Simulation summary

Within HSE06-D3//r2SCAN+rVV10, octafluorocyclobutane adsorbed on bare α-quartz SiO2(0001), closed by siloxane bridges (coverage 0.70 per nm², intact) (remark: not checked against measurements) is found to have an adsorption energy, defined as E(adsorbate/surface) − E(surface) − E(free adsorbate) of -0.26 eV.
Within DFT (r2SCAN), an O atom (bonded to 2 In and 2 Zn; 2.96 Å from the defect) at interstitial H (charge -1; as H on metal; nearest metals Zn at 1.6 Å, Zn at 1.7 Å, Ga at 2.7 Å, Zn at 3.1 Å and In at 3.1 Å) in amorphous InGaZnO4 of low density (5.24 g/cm³) (remark: not checked against measurements; a learned potential made the glass; usually not the lowest form at this charge; without the cell's charged background, about 0.2 eV higher per unit of positive charge; with the core hole its sign may differ) is found to have an O 1s XPS binding energy shift (initial-state approximation) referenced to the mean of all O sites in the defect-free film of 0.07 eV and an initial-state oxygen 1s core-electron binding energy minus that of the same atom without the defect of -0.04 eV.